Calculated properties

Calculations on Be16BC7 in Fm-3m, No. 225 with DFT-r2SCAN yield a ΔEf of -0.22 eV atom⁻¹.
With r2SCAN+D4, we obtain for Hg3O2 in R32, No. 155 a density of 11.05 g cm⁻³ and a formation energy ΔEcp relative to the most competing phases of 126 meV atom⁻¹.
With DD-r2SCANH with spin-orbit coupling, we obtain for MoTe3O9 in P31c, No. 159 a DD-r²SCANH direct–fundamental gap difference Eg,dir − Eg of 0.07 eV.
With DFT-r2SCAN, we obtain for Fe2Pd (001) in Immm, No. 71 a surface energy of 1.97 J/m^2.
Calculations on ScI3 in R-3c, No. 167 with DFT-r2SCAN yield a G-modulus of 17 GPa and a Young's modulus (Y) of 40 GPa.
Calculations on AlSi4C4N in Cmc21, No. 36 with DFT-HSE06 yield a computed smallest valence-to-conduction band separation at the same k-point of 3.76 eV.
Calculations on In4Se5 in C2, No. 5 with DFT-HSE06 yield a computed smallest valence-to-conduction band separation at the same k-point of 1.30 eV.
Calculations on Mg3N2 in Pbcn, No. 60 with TASK yield a computed energy difference ΔEg between the smallest direct and fundamental band gaps in TASK of 0.00 eV.
Calculations on Mg4CdS5 in R-3m with DFT-r2SCAN yield a G-modulus of 52 GPa and a Young's modulus (Y) of 128 GPa.
Calculations on AcCoC2 in P41, No. 76 with r2SCAN+rVV10 yield a volume per atom of 14.4 Å³/atom.
Calculations on alpha-SeO2 (201) with DFT-r2SCAN yield an ionization potential of 7.85 eV.
With r2SCAN+rVV10, we obtain for HgZnSnTe4 in P-421m, No. 113 (temperature: 300) a c-axis κ_lat at 300 K from first-principles Boltzmann transport (r²SCAN) of 0.96 W m⁻¹ K⁻¹.